Q: What does HSE06 give for Cl on C's site next to Ga on Si's site in 4H-SiC [P63mc] (4H polytype, charge +1, spin 1/2, on the hexagonal site of C and the hexagonal site of Si, about Cs symmetry, nucleus: Si with 4 C at 1.89 to 1.91 Å and 1 Si at 2.63 Å, 2.63 Å from the atom with the most spin) (remark: the isotropic part lacks core polarization)?
A: The ²⁹Si A-tensor principal component of least magnitude is 1.94 MHz, the median-magnitude eigenvalue of A(²⁹Si) is 5.79 MHz and the largest-magnitude principal component of A(²⁹Si) is 5.82 MHz.

Task: estimate the HSE06 result for the In-Cr pair (In(Si)–Cr(i)) in Si (charge +1, spin 2, about Cs symmetry, nucleus: Si with 4 Si at 2.33 to 2.36 Å, 4.89 Å from the atom with the most spin) (remark: the isotropic part lacks core polarization).
Answer: ²⁹Si A-tensor principal component of least magnitude -6.23 MHz, median-magnitude eigenvalue of A(²⁹Si) -6.23 MHz and largest-magnitude principal component of A(²⁹Si) -8.25 MHz

Q: What does HSE06 give for Co substituting for Si in zinc-blende Si0.5Ge0.5 (an ordered alloy, charge 0, spin 1/2, about C3v symmetry, nucleus: Si with 4 Ge at 2.39 to 2.40 Å, 7.84 Å from the atom with the most spin, mean of 3 alike) (remark: may be spin-contaminated; the isotropic part lacks core polarization)?
A: The ²⁹Si A-tensor principal component of least magnitude is -3.46 MHz, the median-magnitude eigenvalue of A(²⁹Si) is -3.57 MHz and the largest-magnitude principal component of A(²⁹Si) is -4.37 MHz.